1. nitrogen vacancy near the Si3N4/Si(111) interface, 5.4 Å from interface 1 in a-Si3N4, coordinated by 3 Si: r²SCAN (remark: one site in one model; shallow levels aren't counted; the defect moves or rebonds away from this site) stable charge state q for E_F = E_V (Si) 1 e, thermodynamically stable charge state for E_F at the Si CBM -1 e
2. an O vacancy with added H near the interface of Si4O5N2 on Si(001), 0.6 Å into the Si from interface 2: r²SCAN (remark: one site in one model; shallow levels aren't counted; a nearby site is lower; a lower state of another sort isn't counted) stable charge state q for E_F = E_V (Si) 1 e, thermodynamically stable charge state for E_F at the Si CBM 0.00 e
3. Si monovacancy near the interface between SiO2 and Si(111), Si side of interface 1, 8.0 Å in, site bound to 4 Si: HSE (remark: one site in one model; shallow levels aren't counted) stable charge state q for E_F = E_V (Si) 0.00 e, thermodynamically stable charge state for E_F at the Si CBM -2 e
4. interstitial hydrogen near the interfaces of a Hf0.5Zr0.5O2/SiO2 bilayer dielectric on Si(001), within the amorphous SiO2 layer, 0.7 Å from its boundary with the upper (001) face of Si (interface 1), q = +1: bound to 2 Si, q = -1: bound to 1 Si: r²SCAN (remark: one site in one model; shallow levels aren't counted; its depth differs with its charge) stable charge state q for E_F = E_V (Si) 1 e, thermodynamically stable charge state for E_F at the Si CBM -1 e
5. oxygen vacancy near the HfSiO4/Si(001) interface, in amorphous HfSiO4, 5.6 Å from interface 1 (HfSiO4 on the top Si(001) surface), site bonded to 1 Hf and 1 Si: HISS (remark: one site in one model; shallow levels aren't counted; a lower structure may be missing) stable charge state q for E_F = E_V (Si) 2 e, thermodynamically stable charge state for E_F at the Si CBM 0.00 e
6. an N dangling bond (backed by two Si) with S in place of the N near the interface of Si2N2O on Si(001), 0.4 Å into the amorphous Si2N2O from interface 1: HISS (remark: one site in one model; shallow levels aren't counted; the defect moves or rebonds away from this site) stable charge state q for E_F = E_V (Si) 2 e, thermodynamically stable charge state for E_F at the Si CBM 0.00 e